Computed values

optB88-vdW//rev-vdW-DF2 run on CH3C(O)NCH(a) → CH3C(O)NC(a) + H(a) on the Ru(10-15) facet (remark: not checked against measurements) finished: reaction energy with each species adsorbed separately = -0.38 eV
rev-vdW-DF2 run on MoN* → Mo* + N* on Mo(110) (remark: this method puts whole depositions too far uphill) finished: reaction energy with each species adsorbed separately = 0.04 eV